compound	case	functional	remark	segregation energy from its most stable form, off the lattice sites beside an empty Cu site, in bulk CuAl2 (negative if bound) (most stable site) [eV]
Cl substituting for Cu at the metastable form of the Σ5 (310)[001] symmetric tilt grain boundary in θ-CuAl2	one solute atom per 0.91 nm²	DFT (r2SCAN)	not checked against measurements; a lower structure may exist; may depend strongly on the coverage; the solute relaxes over 1 Å off that site	-1.83